First-principles data

Within GGA-PBEsol, In5GaSb3As3 (Cm, #8) is found to have an energy relative to the composition-weighted average of In5GaAs6 and In5GaSb6 in their Cm forms of 14.74 meV atom⁻¹.

In5GaSbAs5 (Cm, #8) was studied in AM05, where its energy relative to the composition-weighted average of In5GaAs6 and In5GaSb6 in their Cm forms equals 10.09 meV atom⁻¹.